formula  space group  system  functional  remark  result  lab value
Th4N2Bi2SO  C222  -  r2SCAN meta-GGA  -  heat of formation -1.91 eV atom⁻¹  -
MoCoNi2Si5 (100) surface  I-4m2  3.8 Å thick film  vdW-DF2  doubtful: it includes the strain energy of another functional's geometry  surface energy σ 1.10 J/m2  -
AlB2-type vanadium diboride (10-11) surface  -  11.7 Å thick film  DFT-LDA  -  work function Φ 5.00 eV  VB2 (P6/mmm): work function = 3.88 eV (probably effective work function, type uncertain, thermionic emission)
MnNi2Al3  -  slab model of the (110) surface, approximately 8 Å thick, with In on the outermost Al sites  DFT (PBEsol)  -  magnetic moment per atom 0.44 μB per atom  -
Cs2NiPo2 (100) surface  Immm  7.9 Å thick film  r2SCAN+rVV10  doubtful  work function Φ 2.00 eV  -
Sr2Cu3Al6  P-62m  -  r2SCAN+D3(BJ)-ATM  -  heat of formation -0.23 eV atom⁻¹  -
Y4Ir2Pd  R-3m  Lu_Y (7-fold site), on 1 of 16 sublattice sites  TM  doubtful: it includes the strain energy of another functional's geometry  substitutional energy -0.16 eV  -
ordered Ba0.5Sr0.5Te (110) surface  P4/mmm  13.6 Å thick film  DFT-LDA  -  ionization potential 4.59 eV  -